At the r²SCAN+rVV10 level, LaCdAsSe in P3m1, trigonal shows a shear modulus of elasticity of 20 GPa and a Young's modulus of 54 GPa.
According to r2SCAN, the MgRhSn$_{2}$(1 7 0) surface in Cmcm, orthorhombic has a work function of 4.01 eV.